Simulation summary

Within r²SCAN, FeRuPtGa (F-43m) is found to have a shortest Fe–Pt distance of 2.62 Å, a shortest Fe–Ru distance of 2.62 Å and a shortest Ru–Ga distance of 2.62 Å.
La3Cu2Al3 (Cmcm) was studied in r²SCAN, where its real relative permittivity (n² − k²) at 633 nm equals -1.7 and its ε″(633 nm) equals 23.
Within HSE, Fr2KCdF6 (Fm-3m) is found to have a magnitude of the largest F magnetic moment within atomic spheres of 0.26 μ_B and a magnitude of the largest Cd magnetic moment within atomic spheres of 0.22 μ_B.
Ni12GaGe3 (P4/mmm) was studied in r²SCAN, where its shortest Ni–Ge distance equals 2.48 Å, its first-neighbor distance r(Ni–Ni) equals 2.49 Å and its shortest Ni–Ga distance equals 2.50 Å.
Lu2PtSi (Amm2) was studied in r²SCAN, where its shortest Pt–Si distance equals 2.62 Å, its shortest Lu–Pt distance equals 2.90 Å and its shortest Lu–Si distance equals 2.90 Å.
Within r²SCAN, Mg4RhPtSn2 (P-6m2) is found to have a n(Sn 5p) per atom summed over filled states of 3.5 and a mean energy of the filled tin 5p states measured from the Fermi level of -3.26 eV.
Within r2SCAN+rVV10, TlInCl2 (Amm2) is found to have a calculated direct band gap of 1.82 eV and a calculated band gap including spin-orbit coupling of 1.47 eV.
MnTc2O8 (C2/m) was studied in r2SCAN+rVV10, where its T_N equals 19 K, its mean-field transition temperature T_MF equals 63 K, its T_CW equals -95 K, its energy span of the magnon dispersion equals 8.2 meV and its highest magnon speed equals 6.1 km s⁻¹.
Within r2SCAN+rVV10, Cu2ZnNiTe4 (I-42m) is found to have a cell volume per atom of 25.0 Å³ per atom.
KAuNpSe3 (Cmcm) was studied in r2SCAN+rVV10, where its magnetization M equals 0.50 Bohr magnetons per atom.
Within r2SCAN+rVV10, Tl2US4 (Pbam) is found to have a n(S 3p) per atom summed over filled states of 4.3 and a centroid of the occupied S 3p PDOS (E_VBM = 0) of -2.01 eV.
Within r2SCAN+U, Rb2InNpCl6 (P21/c) is found to have a shortest Np–Cl distance of 2.75 Å, a shortest In–Cl distance of 3.12 Å and a shortest Rb–Cl distance of 3.28 Å.